Calculated properties

r2SCAN ΔSCF on r2SCAN+rVV10 geometries predicts that a C atom (in C3H5O2; bonded to 2 O and C) of reacted EtCOOH (split into C3H5O2 (on Hf) and H (on O)) on bare (-111) surface of monoclinic HfO2 (0.76 nm⁻² coverage) (remark: its lab check passed, but had no case like this; other products may be lower; less sure, as electrons probably drifted into a level that the hole pulls down) has a core-level C 1s binding energy (from the vacuum level of the adsorbate-free surface, calibrated to one measured line) of 293.83 eV.

hybrid DFT (HSE06) predicts that an interstitial N2 molecule in a-InGaO with In:Ga = 1:5 (averaged over void-adjacent sites) (remark: a learned potential made the glass; not checked against measurements; a lower hop is often missed; one hop doesn't show how mobile it is) has a lowest single-hop barrier (charge 0, N2 moves to another place) of 2.00 eV.

G0W0@ωB97X-D3(BJ)//ωB97X-D3(BJ) gives gaseous Fe(CO)4(PH3) (name: tetracarbonyl(phosphine)iron) (remark: not checked against measurements) a binding energy of occupied level 1 (counted from the highest, with levels of like energy grouped) of 7.8 eV, a binding energy of occupied level 2 (counted from the highest, with levels of like energy grouped) of 9.1 eV, a binding energy of occupied level 3 (counted from the highest, with levels of like energy grouped) of 12.0 eV, a binding energy of occupied level 4 (counted from the highest, with levels of like energy grouped) of 14.3 eV, a binding energy of occupied level 5 (counted from the highest, with levels of like energy grouped) of 14.3 eV and a binding energy of occupied level 6 (counted from the highest, with levels of like energy grouped) of 14.8 eV.

ωB97X-D3(BJ) gives gaseous RhH(C2H4)2(acac)(PH2) (acac: acetylacetonate) a dipole moment of 2.94 D.

DFT (r2SCAN) predicts that tantalum mononitride (P-62m) (ε structure, shear loading along [2-1-10] on (01-10), remaining stress components relaxed to zero) has a strain energy (at 1.4% shear strain) of 1.2 meV/atom, a strain energy (at 3.5% shear strain) of 7.5 meV/atom, a strain energy (at 7% shear strain) of 29.7 meV/atom, a strain energy (at 10.5% shear strain) of 66.4 meV/atom, a strain energy (at 14% shear strain) of 116.5 meV/atom and a strain energy (at 17.5% shear strain) of 179.1 meV/atom.

DFT (r2SCAN) predicts that an O atom (bonded to 3 In; to 4 In without the defect; 1.66 Å from the defect) at an O vacancy (charge +2; the missing O was bonded to 3 In; nearest metals In at 2.3 Å, In at 2.4 Å, In at 3.3 Å, In at 3.4 Å and In at 4.0 Å) in non-crystalline In2O3 (remark: not checked against measurements; a learned potential made the glass; includes a lasting rearrangement of the glass; without the cell's charged background, about 0.2 eV higher per unit of positive charge; with the core hole its sign may differ) has an initial-state O 1s binding-energy shift (relative to its element's mean in the defect-free film) of -0.06 eV and an initial-state O 1s binding-energy shift (relative to the same atom without the defect) of 0.19 eV.

hybrid DFT (HSE06) gives ruthenium at the carbon position in silicon carbodiimide nitride (Aea2) a distance from the Ru atom to its nearest neighbour, N (charge +2) of 1.67 Å, a displacement of the Ru atom from the lattice site (charge +2) of 1.12 Å, a distance from the Ru atom to its nearest neighbour, N (charge +1) of 1.67 Å, a displacement of the Ru atom from the lattice site (charge +1) of 1.02 Å, a distance from the Ru atom to its nearest neighbour, N (charge 0) of 1.72 Å and a displacement of the Ru atom from the lattice site (charge 0) of 1.15 Å.

optB88-vdW//rev-vdW-DF2 gives the step Rh(acac)(CO)2* → Rh(CO)2* + acac* on an Rh(111) slab carrying 6.4 preadsorbed CH3 per nm² (1.57 nm² cell, acac: acetylacetonate) (remark: the same calculation in rev-vdW-DF2 missed its lab check on clean surfaces' barriers; DFT didn't follow the whole path) an activation barrier from the adsorbed reactant of 2.92 eV and an energy of the transition state less that on the clean surface, both relative to the gas of 2.41 eV.

PW6B95-D3(BJ)//ωB97X-D3(BJ) gives the gas-phase ligand exchange Pt(CH3)3Cp + AlCl3 → Pt(CH3)2CpCl + Al(CH3)Cl2 (remark: not checked against measurements) a reaction enthalpy at 298 K of 64.3 kJ/mol.

binary-encounter-Bethe (BEB) theory on G0W0 levels//ωB97X-D3(BJ) gives gaseous SbO(OH)2 (name: dihydroxooxoantimony) (remark: not checked against measurements) an electron-impact ionization rate coefficient (Maxwellian electrons, kT = 2 eV) of 1.4e-16 m³/s, an electron-impact ionization rate coefficient (Maxwellian electrons, kT = 3 eV) of 1.4e-15 m³/s, an electron-impact ionization rate coefficient (Maxwellian electrons, kT = 5 eV) of 1e-14 m³/s and an electron-impact ionization rate coefficient (Maxwellian electrons, kT = 10 eV) of 5.8e-14 m³/s.

DD-PBE0 on HSE06 geometries predicts that Al on Ga's site next to Be on Ga's site in beta-Ga2O3 (C2/m) (charge +1, spin 1, on the Ga site with 4 O at a mean 1.84 Å and the Ga site with 6 O at a mean 2.00 Å, about C1 symmetry, nucleus: Al with 6 O at 1.89 to 2.00 Å, part of the defect, 4.58 Å from the atom with the most spin) (remark: the isotropic part lacks core polarization) has an isotropic ²⁷Al hyperfine coupling a of -0.16 MHz and an axial ²⁷Al hyperfine coupling b (A∥ = a + 2b) of 0.18 MHz.

PBEsol with a finer k-mesh on r2SCAN+rVV10 geometries predicts that a ferroelectric o-phase (Pca21) HfO2 (001) layer between two grounded Mo (110) contacts (8 cation planes thick, bcc Mo strained to fit the film, abrupt single-domain model, polarization counted from cubic fluorite, with 1/2 O removed for each outermost cation at its top interface, polarized toward the top interface) (remark: not checked against measurements; includes any change in the interface's reconstruction) has an energy change from the stoichiometric interface (relative to O2 at 0 K, uncorrected) of 4.64 eV per O removed.

HSE06 ΔSCF on r2SCAN geometries predicts that a Zn atom (neighbours O at 1.91, 1.97, 1.97 and 2.01 Å; nearest metal In at 3.01 Å) in a-In-Zn-O (cation ratio In:Zn = 5:1) (non-defective cell, melt-quench realization 5) (remark: not checked against measurements; a learned potential made the glass) has a core-level Zn 2p binding-energy shift (relative to its element's mean in the defect-free film) of -0.17 eV.

r2SCAN-D4/SMD//B3LYP-D4 predicts that Ge cluster model Ge(OH)2F-GeH3 undergoing Ge-Ge oxidation by HO2⁻ in water (1 M etchant, +3 explicit H2O, multi-step oxidation) (remark: this method missed its lab check; the change with temperature is unreliable; ωB97M-V's barriers for Ge and SiGe are far above those from measured etch rates) has a log10 of the Eyring rate per bond in s⁻¹ (80 °C, 1 mol/L of etchant) of 8.4.

optB86b-vdW predicts that a bilayer of GaSe-type GaInSe2 (Se-Ga-In-Se from the bottom) in AbbA BccB stacking (sites lettered from the bottom, anions in capitals) (remark: not checked against measurements; sensitive to the choice of valence shells) has an interlayer spacing between the facing atomic planes of 3.100 Å.

ωB97X-D3(BJ) predicts that the reactant complex of the gas-phase ligand exchange HfH(CH3O)3 + BH3 → HfH2(CH3O)2 + BH2OCH3 (singlet) has a B-O distance (bond that the reaction forms) of 3.50 Å and a B-O Mayer bond order (bond that the reaction forms) of 0.00.

DFT (r2SCAN) predicts that a freestanding (111) thin film (t = 0.62 nm) of nickel disilicide (Fm-3m) (6 atomic planes, both sides ending in Si 0.78 Å above the adjacent Ni plane as cut, ordered H overlayer adsorbed on the upper side at 8 atoms nm⁻², current in the [1-21] direction at 300 K) (remark: not checked against measurements; magnetic here, unlike the bulk, perhaps spuriously) has a ballistic conductance per width (Fermi level shifted by +0.2 eV) of 3.50 G₀/nm.

HISS predicts that a vacant arsenic site in aluminum arsenide (net spin moment: 0 μB for charge +1, 1 μB for charge 0) (remark: one charge is never the lowest (negative U); such values missed their lab check) has an emission width at 0 K (hole capture at charge 0) of 0.25 eV.

r2SCAN+rVV10//rev-vdW-DF2 gives HI(ads) on N(CH3)2-precovered Mo(110) with a N(CH3)2 areal density of 4.5 × 10^14 cm⁻² (supercell area of 1.12 nm²) (remark: the same calculation in rev-vdW-DF2 missed its lab check on clean surfaces; the layer rearranges into a higher form than its reference, and a lower one may exist; an adsorbed state may be short-lived) a change in adsorption energy from the clean surface (positive if weaker) of 0.52 eV.

HISS gives a regular As-As bond with added O near the interface of Al2O3 on As-terminated In0.5Ga0.5As(001) (1.2 Å into the In0.5Ga0.5As from interface 1, the upper As-terminated (001) face of In0.5Ga0.5As against Al2O3) (remark: one site in one model; the passivant doesn't stay bonded at the defect; the defect moves or rebonds away from this site; includes a wider rearrangement of the stack; the same calculation in HSE06 missed its lab check) a transition level above valence band of In0.5Ga0.5As (0/-2) of 0.36 eV.

HSE06 ΔSCF on r2SCAN+rVV10 geometries predicts that an N atom (in a molecule with no bond to the surface; bonded to 2 C and Ta; N-C 1.44 to 1.45 Å, N-Ta 2.04 Å; one of 4 alike) of intact adsorbed Ta(NMe2)5 on dimerized Si(100) (2×1) with a monolayer of H, one on each dimer atom (0.85 nm⁻² coverage) (remark: its lab check passed, but had no case like this) has a core-level N 1s binding energy (from the vacuum level of the adsorbate-free surface, calibrated to one measured line) of 401.96 eV.

DFT (r2SCAN) gives a defect pair of a nitrogen interstitial and scandium at the aluminum position in aluminum nitride (ground-state structure at each charge state q) (remark: not checked against measurements) a transition level above valence band (0/-1) of 2.04 eV, a pressure coefficient of the transition level's height above the valence band (0/-1) of 4 meV/GPa and a pressure coefficient of the transition level's depth below the conduction band (0/-1) of 38 meV/GPa.

r2SCAN + T-matrix and Boltzmann transport gives Si on Al's site in AlSb (F-43m) (charge -1, Si relaxed off the site, like an interstitial beside a vacancy, no free-carrier scattering, 1e20 defects/cm³, 300 K, relaxation-time approximation) (remark: this method missed its lab check on dopants that give free carriers; the defect's scattering is probably a little low) a phonon frequency (below which 50% of the heat is carried) of 0.92 THz and a phonon mean free path (below which 50% of the heat is carried) of 160 nm.

DFT (r2SCAN) predicts that an O atom (bonded to 4 Zn; 2.99 Å from the defect) at interstitial H (charge -1; as H on metal; nearest metals Zn at 1.7 Å, Zn at 2.0 Å, Zn at 2.4 Å, Zn at 2.5 Å and Zn at 2.9 Å) in amorphous Ga-Zn oxide (Ga:Zn = 1:5) (remark: not checked against measurements; a learned potential made the glass; usually not the lowest form at this charge; without the cell's charged background, about 0.2 eV higher per unit of positive charge; with the core hole its sign may differ) has an initial-state O 1s binding-energy shift (relative to its element's mean in the defect-free film) of -0.05 eV and an initial-state O 1s binding-energy shift (relative to the same atom without the defect) of -0.08 eV.

DFT (LDA) gives antipolar Pbca-ZrO2 with 3.12% of the host cations replaced by beryllium and 1.56% of the oxygen sites left vacant to compensate (epitaxially strained to the (001) plane of the polar phase at 0% biaxial strain, in its own lowest-energy orientation, single Zr31BeO63 SQS) (remark: not checked against measurements) a shortest edge of the pseudocubic cell of 4.979 Å, a middle edge of the pseudocubic cell of 5.034 Å and a longest edge of the pseudocubic cell of 5.208 Å.

r2SCAN on r2SCAN+rVV10 geometries predicts that a Mo atom (bonded to 6 F, and to O of the surface) of intact adsorbed MoF6 on clean wz-ZnO(10-10) surface (0.75 nm⁻² coverage) (remark: at best metastable, as a reacted form is lower; a bond of the surface opens; less sure, as electrons probably drifted into a level that the hole pulls down) has a Bader charge of Mo (with the core hole, counting its charge) of 2.72 e and an adsorbate's gain of Bader electrons with the core hole (which overstates the charge transfer) of 0.85.

r2SCAN+rVV10 predicts that the polar Pca2₁ phase of HfO2 with 6.25 cat.% La and compensating vacancies on 1.56% of O sites (epitaxially strained to the (111) plane of the polar phase at +3% biaxial strain, in its own lowest-energy orientation, single Hf30La2O63 SQS) (remark: not checked against measurements) has an energy relative to the polar Pca21 film of 0.0 meV per formula unit.

TASK on r2SCAN geometries gives InAlP2:Te (space group P-4m2) with Te substituting 6.25% of P, [Te_P] = 1.4×10²¹ cm⁻³ (non-SOC calculation, ordered alloy host at its undoped r2SCAN lattice constants, periodic neutral impurity array) (remark: not checked against measurements; the conduction band edge is ill-defined) a shift on doping of the lowest level into which the conduction band edge splits of -0.495 eV, a spectral weight of the lowest level into which the conduction band edge splits of 40 %, a shift on doping of the second-lowest level into which the conduction band edge splits of 0.064 eV, a spectral weight of the second-lowest level into which the conduction band edge splits of 49 %, a shift on doping of the third-lowest level into which the conduction band edge splits of 0.280 eV and a spectral weight of the third-lowest level into which the conduction band edge splits of 9 %.

binary-encounter-Bethe (BEB) theory on G0W0 levels//ωB97X-D3(BJ) gives gaseous TiH(vinyl)3 (name: hydridotrivinyltitanium) (remark: not checked against measurements) a peak total electron-impact ionization cross section of 21.2 Å² and an electron energy at the peak of the ionization cross section of 70 eV.

hybrid DFT (HSE06) predicts that a Ga dangling bond with three N back-bonds plus an added Cl atom near the interface between SiO2 and the polar faces of Al0.25Ga0.75N (0.5 Å into Al0.25Ga0.75N from its metal-face (0001) plane, which forms interface 1 with SiO2) (remark: one site in one model; the passivant also bonds to other atoms) has a net spin moment (charge state 0) of 0.00 μB, a length of the Cl atom's shortest bond, to Al (charge state 0) of 2.426 Å and an intrinsic atomic orbital (IAO) charge of the Cl atom (charge state 0) of -0.13 e.

rev-vdW-DF2 with spin-orbit coupling gives a bilayer of GaSe-type GaInS2 (S-Ga-In-S from the bottom) in AbbA CbbC stacking (sites lettered from the bottom, anions in capitals) (remark: not checked against measurements) a valence band maximum relative to the vacuum above (at 0.21 of the way from Γ to K) of -6.527 eV, a share of the valence band maximum on layer 1 from the bottom of 30 %, a share of the valence band maximum on layer 2 from the bottom of 70 %, a conduction band minimum relative to the vacuum above (at Γ) of -5.215 eV, a share of the conduction band minimum on layer 1 from the bottom of 75 % and a share of the conduction band minimum on layer 2 from the bottom of 25 %.

DFT (r2SCAN) gives an O atom (bonded to 2 In and 2 Zn; 2.91 Å from the defect) at an O vacancy (charge +2; the missing O was bonded to 1 In and 2 Zn; nearest metals Zn at 2.1 Å, Zn at 2.1 Å, In at 2.5 Å, In at 3.4 Å and Zn at 3.5 Å) in a-In-Zn-O (cation ratio In:Zn = 1:1) (remark: not checked against measurements; a learned potential made the glass; without the cell's charged background, about 0.2 eV higher per unit of positive charge; with the core hole its sign may differ) an initial-state O 1s binding-energy shift (relative to its element's mean in the defect-free film) of 0.27 eV and an initial-state O 1s binding-energy shift (relative to the same atom without the defect) of 0.20 eV.